DFT results

## GdNpPO (Pmc21, No. 26)
DFT (r2SCAN) results
b-axis hole mass mh,b: 0.88 m0
hole effective mass along the c axis: 1.1 m0
hole effective mass along [100]: 2.6 m0

## FeNi2 (Immm, No. 71)
DFT (r2SCAN) results
bare plasma frequency ωpl: 6.54 eV
rms Fermi velocity ⟨v_F²⟩^(1/2): 5.38 ×10⁵ m/s
λ × ρ0: 7.78 ×10⁻¹⁶ Ω m²
minimum plasma energy ħω_p: 6.09 eV
ωp,max: 7.32 eV
ρλ along the most favorable axis: 5.21 ×10⁻¹⁶ Ω m²

## Zn8Si (I4/mmm)
DFT (r2SCAN) results
bare plasma frequency ωpl: 10.03 eV
rms Fermi velocity ⟨v_F²⟩^(1/2): 14.4 ×10⁵ m/s
λ × ρ0: 7.29 ×10⁻¹⁶ Ω m²
minimum plasma energy ħω_p: 9.80 eV
ωp,max: 10.47 eV
ρλ along the most favorable axis: 6.58 ×10⁻¹⁶ Ω m²

## IrCu4Zn (Cmmm, No. 65)
DFT (r2SCAN) results
elastic modulus c44: 87.7 GPa
elastic modulus c55: 97.5 GPa
elastic modulus c66: 102 GPa

## DyNiSn (Pnma, No. 62)
DFT (r2SCAN) results
remark: metallic, and in good metals electrons carry most of the heat
electronic part of the thermal conductivity at room temperature derived from the electrical resistivity via the W–F law: 19 W m⁻¹ K⁻¹
bulk-to-shear modulus ratio: 2.12
P-wave velocity VP: 4.14 km/s
transverse speed of sound: 2.23 km/s
average elastic wave velocity vm: 2.49 km/s
θD: 272 K
minimum lattice contribution to the thermal conductivity: 0.65 W m⁻¹ K⁻¹

## EuRh2 (Fd-3m)
DFT (r2SCAN) results
ε1 at 633 nm: -14
imaginary dielectric function ε2(633 nm): 25

## Pd4GeAs (Pnma, No. 62)
DFT (r2SCAN) results
average net Bader charge per Pd atom: -0.13 e
average net Bader charge per Ge atom: 0.46 e
average net Bader charge per As atom: 0.07 e

## Bi2IrS4Br (C2/m, No. 12)
r²SCAN+rVV10 results
formation energy from the elements: -0.50 eV/atom

## Na2Se2 (P-62m)
r²SCAN+rVV10 results
splitting of the top two valence bands: 0.00 eV

## Ca3Ga4Ge2 (C2/m, No. 12)
DFT (r2SCAN) results
elastic modulus c46: -11.5 GPa

## TaNi8Rh6 (P-1)
DFT (r2SCAN) results
magnitude of the Ta spin magnetic moment with spin-orbit coupling: 0.17 Bohr magnetons
magnitude of the Rh spin magnetic moment with spin-orbit coupling: 0.55 Bohr magnetons
net μ_spin (SOC): 8.64 μB per formula unit

## BaIrZn2Al (P4/mmm, No. 123)
DFT (r2SCAN) results
reflectivity for light of wavelength 450 nm: 42 %
reflectivity for light of wavelength 550 nm: 41 %
reflectivity for light of wavelength 633 nm: 38 %
reflectivity for light of wavelength 650 nm: 37 %

## BaPd3Si2 (P6/mmm, No. 191)
DFT (r2SCAN) results
average net Bader charge per Ba atom: 1.26 e
average net Bader charge per Pd atom: -0.67 e
average net Bader charge per Si atom: 0.38 e

## Sr5Ca (Pmmn, No. 59)
DFT (r2SCAN) results
calculated bandgap energy: 0.00 eV

## Cs2Mo3O9(SeO3) (P63, No. 173)
DFT (r2SCAN) results
principal EFG component Vzz at the Mo site: 7.56 ×10²¹ V/m²
EFG asymmetry parameter η at the Mo site: 0.32
modulus of the molybdenum nuclear quadrupole coupling e²Qq/h: 4.02 MHz
highest Mo NQR frequency: 1.18 MHz
principal EFG component Vzz at the Se site: -37.5 ×10²¹ V/m²
EFG asymmetry parameter η at the Se site: 0.00

## Zr2Mn3Al (P63/mmc)
DFT (r2SCAN) results
principal EFG component Vzz at the Zr site: -0.99 ×10²¹ V/m²
EFG asymmetry parameter η at the Zr site: 0.15
modulus of the zirconium nuclear quadrupole coupling e²Qq/h: 4.22 MHz
highest Zr NQR frequency: 1.26 MHz
principal EFG component Vzz at the Mn site: 2.77 ×10²¹ V/m²
EFG asymmetry parameter η at the Mn site: 0.42

## TaWB3 (Cmcm, No. 63)
DFT (r2SCAN) results
atomic volume: 9.6 Å3/atom

## K2ScNpTe4 (P2/m, No. 10)
r²SCAN+rVV10 results
b-axis electron effective mass: 0.34 m0
me* at 10° from [101]: 0.89 m0
me* at 4° from [10−1]: 2.0 m0

## BiSc6Se3 (P21/m, No. 11)
DFT (r2SCAN) results
average net Bader charge per Bi atom: -2.04 e
average net Bader charge per Sc atom: 1.22 e
average net Bader charge per Se atom: -1.76 e

## HfZrFeCu (F-43m)
DFT (r2SCAN) results
average net Bader charge per Hf atom: 1.24 e
average net Bader charge per Zr atom: 1.30 e
average net Bader charge per Fe atom: -1.38 e
average net Bader charge per Cu atom: -1.16 e

## TiVO3 (R-3, No. 148)
hybrid DFT (HSE06) results
calculated direct band gap: 1.91 eV

## TcAuAl2 (P4/mmm, No. 123)
DFT (r2SCAN) results
L*: 73
color coordinate a*: 3
CIE b*: 15
C*ab: 16

## LiBaCrF6 (P21/c, No. 14)
r²SCAN+U results
elastic modulus c46: -3.2 GPa

## La2PdPtZn4 (Amm2, No. 38)
DFT (r2SCAN) results
principal EFG component Vzz at the Pd site: 16.6 ×10²¹ V/m²
EFG asymmetry parameter η at the Pd site: 0.15
modulus of the palladium nuclear quadrupole coupling e²Qq/h: 265 MHz
highest Pd NQR frequency: 79.2 MHz